Calculated properties

PBEsol gives Co3Fe intermetallic (space group Pm-3m, #221) a density of states within about 0.4 eV of the Fermi level of 1.095 states/eV per atom, a spin polarisation near the Fermi level of -51.31 % and a largest spin moment on one atom of 2.577 μB.
LDA predicts that the wurtzite AlN(10-10) surface (5.4-Å-thick slab) has an ionization potential of 5.94 eV. Experimentally, AlN (P63mc) has an ionisation energy of 9.5 eV (air-exposed epitaxial film, unchanged after sputter and anneal, synchrotron ARUPS).
PBEsol gives the (0001) surface of hcp Cd (space group P63/mmc) (22.6 Å film) a density of states within about 0.2 eV of the Fermi level of 0.213 states/eV per atom.
PBE gives MgZnAl8Hf2N12 (space group Cm, #8) a calculated band gap of 3.55 eV.